* hexagonal CsLuO2 (P63/mmc): r²SCAN net magnetic moment 0.00 μB per atom
* cubic NeFe2F6 (Fm-3m): r2SCAN+U net magnetic moment 0.00 μB per atom
* orthorhombic Ba2AgAuBi2 (Pmmn): r²SCAN net magnetic moment 0.00 μB per atom
* orthorhombic Mg3PoSe2 (Imm2): r2SCAN+rVV10 net magnetic moment 0.00 μB per atom
* orthorhombic V3O5F (Pmn21): r2SCAN+U+rVV10 (remark: the magnetic order is undecided) net magnetic moment 0.44 μB per atom
* monoclinic K2TlAc3Se6 (C2/m): r2SCAN+rVV10 net magnetic moment 0.00 μB per atom
* orthorhombic Na2CuTaSe4 (Fddd): HSE net magnetic moment 0.00 μB per atom
* trigonal V3Ni3Sb2Te (P3m1): r²SCAN net magnetic moment 0.78 μB per atom
* post-perovskite NaZnF3 (Cmcm): r²SCAN net magnetic moment 0.00 μB per atom
* Ni2Pd3Cl10 (C2/m): r2SCAN+U+rVV10 net magnetic moment 0.00 μB per atom
* rhombohedral CaEu2H5Br (R3m): r²SCAN net magnetic moment 1.56 μB per atom
* monoclinic CeFe4Pd11 (C2/m): GGA-PBE net magnetic moment 0.00 μB per atom